1. Sr2Pt3InAl4 (P-4m2): r²SCAN Pt–Al nearest-neighbor distance 2.53 Å, In–Al nearest-neighbor distance 2.68 Å, Sr–Al nearest-neighbor distance 3.32 Å
2. C4H9N7 (P2_1/m): r2SCAN+rVV10 H–N nearest-neighbor distance 1.02 Å, C–H nearest-neighbor distance 1.08 Å, C–N nearest-neighbor distance 1.32 Å, shortest N–N distance 1.32 Å
3. panichiite (ammonium hexachlorostannate): r2SCAN+rVV10 N–H nearest-neighbor distance 1.03 Å, Sn–Cl nearest-neighbor distance 2.44 Å
4. Cd4KSbP2 (R-3m): r2SCAN+rVV10 Cd–P nearest-neighbor distance 2.57 Å, Cd–Sb nearest-neighbor distance 2.90 Å, K–P nearest-neighbor distance 3.36 Å
5. NpU3Tl3S8 (R-3m): r2SCAN+rVV10 U–S nearest-neighbor distance 2.77 Å, Np–S nearest-neighbor distance 2.79 Å, Tl–S nearest-neighbor distance 3.22 Å
6. Dy4Ni13C4 (Cmmm): r²SCAN shortest C–C distance 1.36 Å, Ni–C nearest-neighbor distance 1.86 Å, shortest Ni–Ni distance 2.39 Å, Dy–Ni nearest-neighbor distance 2.61 Å
7. Fr3B12H12I (R-3m): r²SCAN B–H nearest-neighbor distance 1.20 Å, Fr–H nearest-neighbor distance 3.26 Å, Fr–I nearest-neighbor distance 3.75 Å
8. V2TiP (Cmcm): r²SCAN V–P nearest-neighbor distance 2.36 Å, Ti–P nearest-neighbor distance 2.53 Å